An In atom (neighbours O at 2.06, 2.07, 2.12, 2.17, 2.34 and 2.55 Å; nearest metal Ga at 2.89 Å; 3.3 Å from the defect) at interstitial H (charge 0; as H on metal; nearest metals Zn at 1.8 Å, Zn at 2.3 Å, In at 3.2 Å, Ga at 3.2 Å and In at 3.3 Å) in amorphous-phase InGaZnO$_{4}$ was studied in HSE06 on r2SCAN geometries (remark: a learned potential made the glass; the structure isn't a minimum in HSE06; this form is never the stable one in HSE06), where its s-orbital spin population in the atom's PAW sphere equals -0.001 electrons, its α minus β p-electron population in the atom's PAW sphere equals -0.001 electrons and its d-projected spin population within the atomic PAW sphere equals 0.000 electrons.